{"compound": "bare Mo(110)", "system": "C atom (in C6H14N; bonded to 3 H and C; one of 4 alike) of the adsorbed product of the step SiH3(NiPr2) → SiH3* + NiPr2*, coverage 0.89 per nm²", "method": "r2SCAN ΔSCF on r2SCAN+rVV10 geometries", "remark": "not checked against measurements; the product may have lower forms", "C 1s binding energy shift with respect to C bound to 3 H and another C in gaseous SiH3(NiPr2) (adsorbate-free surface's work function added) [eV]": -0.68, "initial-state (IS) contribution to the C 1s core-electron binding energy (CEBE) shift from C coordinated by 3 H and one C in gaseous SiH3(NiPr2), corrected by adding the adsorbate-free substrate's work function [eV]": 1.18, "C 1s final-state shift vs. C bonded to 3 H and one C in gas-phase SiH3(NiPr2) after addition of the adsorbate-free substrate's work function [eV]": -1.86}
{"compound": "SiO2(101) (α-cristobalite, single SiOH: 4.9 nm⁻²)", "system": "C atom (bonded to 3 H and C; one of 6 alike) of intact adsorbed Al(OiPr)3, at a coverage of 0.61/nm²", "method": "PBEsol ΔSCF on r2SCAN+rVV10 geometries", "remark": "not checked against measurements", "core-level C 1s binding-energy shift (relative to C bonded to 3 H and C in gaseous Al(OiPr)3) [eV]": -0.52}
{"compound": "surface-hydroxylated (0001) α-Al2O3 (areal density of bridging OH = 15.3 nm⁻²)", "system": "C atom (in C8H8O2Ru; bonded to 2 H and 2 C; one of 2 alike) of the adsorbed product of the step Ru(chd)(CO)3 → Ru(chd)(CO)2* + CO (chd = 1,3-cyclohexadiene), at a coverage of 0.73/nm²", "method": "HSE06 ΔSCF on r2SCAN+rVV10 geometries", "remark": "not checked against measurements; the product may have lower forms", "core-level C 1s binding-energy shift (relative to C bonded to 2 H and 2 C in gaseous Ru(chd)(CO)3) [eV]": -1.36}
{"compound": "hydroxylated monoclinic HfO2(-111) surface (2.3 terminal OH/nm², 2.3 bridging OH/nm²)", "system": "C atom (in C8H25N4Sn; bonded to 3 H and N; one of 8 alike) of reacted Sn(NMe2)4 (turned into C8H25N4Sn (with H from the slab, on Hf and O)), at a coverage of 0.76/nm²", "method": "PBEsol ΔSCF on r2SCAN+rVV10 geometries", "remark": "not checked against measurements; other products may be lower", "C 1s BE shift vs. C bonded to 3 H and N in Sn(NMe2)4(g) [eV]": -0.45}
{"compound": "(0001) face of beta-Si3N4 bearing 6.0 OH and 6.0 NH species per square nanometre", "system": "C atom (in C6H18HfN3; bonded to 3 H and N; one of 6 alike) of the adsorbed product of the step O-H* + Hf(NMe2)4 → O-Hf(NMe2)3* + HNMe2, at a coverage of 0.67/nm²", "method": "r2SCAN ΔSCF on r2SCAN+rVV10 geometries", "remark": "not checked against measurements; the surface is metastable, as it has a lower form; the product may have lower forms", "C 1s BE shift from C attached to 3 H and one N in TDMAHf vapor [eV]": 0.06, "initial-state component of the C 1s XPS chemical shift with respect to C bonded to 3 H and N in gaseous tetrakis(dimethylamido)hafnium [eV]": 0.69, "final-state relaxation part of the C 1s chemical shift relative to C bonded to 3 H and one N in an isolated Hf(NMe2)4 molecule [eV]": -0.63}
{"compound": "Ir(111), with a quarter layer of O in fcc hollows (2×2)", "system": "C atom (bonded to H, 2 C and Hf; one of 5 alike) of intact adsorbed HfCp(NMe2)3, coverage 0.98 per nm²", "method": "r2SCAN ΔSCF on r2SCAN+rVV10 geometries", "remark": "not checked against measurements", "core-level C 1s binding-energy shift (relative to C bonded to H, 2 C and Hf in gaseous HfCp(NMe2)3, after adding the adsorbate-free surface's work function) [eV]": 0.28, "initial-state part of the C 1s shift (relative to C bonded to H, 2 C and Hf in gaseous HfCp(NMe2)3, after adding the adsorbate-free surface's work function) [eV]": 1.74, "final-state (screening) part of the C 1s shift (relative to C bonded to H, 2 C and Hf in gaseous HfCp(NMe2)3, after adding the adsorbate-free surface's work function) [eV]": -1.46}
{"compound": "clean Ru(0001) surface", "system": "C atom (bonded to 3 H and F) of intact adsorbed CH3F, at a coverage of 0.99/nm²", "method": "r2SCAN ΔSCF on r2SCAN+rVV10 geometries", "remark": "not checked against measurements", "ΔBE(C 1s) vs. C bonded to 3 H and F in CH3F(g) (adsorbate-free surface work function added) [eV]": -1.77, "initial-state part of the C 1s shift (relative to C bonded to 3 H and F in gaseous CH3F, after adding the adsorbate-free surface's work function) [eV]": 1.08, "final-state (screening) part of the C 1s shift (relative to C bonded to 3 H and F in gaseous CH3F, after adding the adsorbate-free surface's work function) [eV]": -2.85}
{"compound": "SiO2 on the polar faces of 4H-SiC", "system": "C atom (bonded to 4 Si at 1.78 to 1.87 Å; 2.7 Å from the defect's centre; 1.6 Å into the 4H-SiC from the interface at the Si face (0001) of 4H-SiC) at interstitial H (charge -1; 0.6 Å into the amorphous SiO2 from the interface at the Si face (0001) of 4H-SiC) in a stack", "method": "HSE06 ΔSCF", "remark": "atoms' shifts narrowly missed their lab check; one small model of the interface", "C 1s BE shift vs. the same atom without the defect [eV]": 0.06}
{"compound": "bare Si(100) slab with p(2×2) dimer buckling", "system": "C atom (in C4H10AlO; bonded to 3 H and Al) of reacted AlMe2(OiPr) (split into C4H10AlO (on Si) and CH3 (on Si)), at a coverage of 0.85/nm²", "method": "r2SCAN ΔSCF on r2SCAN+rVV10 geometries", "remark": "not checked against measurements; other products may be lower", "C 1s binding energy shift relative to C bonded to 3 H and Al in gas-phase AlMe2(OiPr) [eV]": -0.51, "initial-state part of the C 1s shift (relative to C bonded to 3 H and Al in gaseous AlMe2(OiPr)) [eV]": 1.46, "final-state (screening) part of the C 1s shift (relative to C bonded to 3 H and Al in gaseous AlMe2(OiPr)) [eV]": -1.97}
{"compound": "bare RuAl(110) surface", "system": "C atom (in C12H13Ru; bonded to H, 2 C and Ru, and to Ru of the surface) of reacted (benzene)(1,3-cyclohexadiene)ruthenium (split into C12H13Ru (on Al and Ru) and H (on Ru)), at a coverage of 1.00/nm²", "method": "RPBE ΔSCF on r2SCAN+rVV10 geometries", "remark": "not checked against measurements; other products may be lower", "core-level C 1s binding-energy shift (relative to C bonded to H, 2 C and Ru in gaseous Ru(C6H6)(chd), 1.42, 1.43 and 2.13 Å from its heavy neighbours, after adding the adsorbate-free surface's work function) [eV]": -0.40}
{"compound": "Si-terminated bare CoSi2(111) surface (outermost trilayer Si-Co-Si)", "system": "C atom (bonded to 4 Si of the surface) of reacted CF (split into C (on Si) and F (on Si)), at a coverage of 0.91/nm²", "method": "PBEsol ΔSCF on r2SCAN+rVV10 geometries", "remark": "not checked against measurements; other products may be lower", "shift in C 1s core ionisation energy (binding energy plus adsorbate-free surface work function) relative to carbon attached to 4 H in CH4 gas [eV]": -2.71}
{"compound": "baddeleyite (ZrO2)", "system": "C_O-Ge_Zr complex, charge -2, on the O site with 4 Zr at 2.15 to 2.27 Å, atom: C with 1 Ge at 1.90 Å and 3 Zr at 2.24 to 2.31 Å, part of the defect", "method": "HSE06 ΔSCF on r2SCAN geometries", "remark": "such values missed their lab check", "C 1s binding energy minus that of interstitial carbon in charge state +4 [eV]": -11.51}